PBEsol run on CuMg₃O₄ in R3̄m finished: formation energy = -2.2 eV/atom
r2SCAN+rVV10 run on Mn₆C₂O in P4₂/mnm finished: formation energy = -0.4 eV/atom
r²SCAN run on PbK₂F₂I₄ in I4/mmm finished: formation energy = -1.5 eV/atom
BEEF-vdW run on Nb₇Ta₄ in P1̄ (remark: doubtful: it includes the strain energy of another functional's geometry) finished: formation energy = 0.0 eV/atom
LDA run on ordered Hg₀.₄Cd₀.₆S₀.₈Te₀.₂ in R3m (remark: doubtful: it includes the strain energy of another functional's geometry) finished: formation energy = -0.5 eV/atom
rev-vdW-DF2 run on Sn₂PdPt₃Y₂ in P3m1 (remark: doubtful: it includes the strain energy of another functional's geometry) finished: formation energy = -1.0 eV/atom
r2SCAN+rVV10 run on AlSeCl7 in P1 (remark: doubtful: it includes the strain energy of another functional's geometry) finished: formation energy = -1.1 eV/atom
SCAN run on Al₆Cu₃Pt in P3m1 (remark: doubtful: it includes the strain energy of another functional's geometry) finished: formation energy = -0.5 eV/atom